First-principles data

r²SCAN gives an In atom (bonded to 4 O; to 5 O without the defect; 2.53 Å from the defect) at an O vacancy holding one H (charge +1; as H on metal; the missing O was bonded to 1 In, 1 Ga and 2 Zn; nearest metals Zn at 1.7 Å, Zn at 1.9 Å, Ga at 2.2 Å, In at 2.5 Å and Zn at 3.1 Å) in amorphous InGaZnO4 of low density (4.75 g/cm³) (remark: such values missed their lab check, which had only other elements; a learned potential made the glass) a ¹¹⁵In quadrupolar coupling constant C_Q of 305 MHz and an electric field gradient asymmetry parameter of 0.64.